Computed values

Task: estimate the r2SCAN result for orthorhombic ZrPt₂Cu (Pmmn).
Answer: magnetic moment 0.00 μ_B/atom